{"formula": "the intermediate in the aqueous cleavage of the Si-Cl bond of SiCl2(OH)-Cl by F⁻", "case": "3 further explicit waters, etchant at 1 mol/L, associative path; at this point: adduct", "xc": "ωB97M-V/SMD//B3LYP-D4", "Wiberg bond index of the Si–Cl bond to the leaving group": 0.59, "q_IAO(central Si) [e]": 1.53, "IAO-derived partial atomic charge on the Cl being displaced [e]": -0.55, "Wiberg index of the Si–F bond just formed": 0.59}
{"formula": "ferroelectric orthorhombic HfO2", "case": "oxygen–hafnium divacancy (Va(O)–Va(Hf)), minimum-energy configuration at every charge state", "xc": "DD-r2SCAN", "remark": "not checked against measurements", "relaxation volume of the defect with charge -2, electron chemical potential at the VBM [Å^3]": 6.1, "V_rel (q = -2, EF = CBM) [Å^3]": 2.4, "linear strain dependence of the formation energy under in-plane biaxial tension on (001), defect charge -2, Fermi level pinned at the valence band edge [meV/%]": -15, "strain derivative of the defect formation energy under uniaxial tension along [100], charge state -2, Fermi level at the VBM [meV/%]": 16}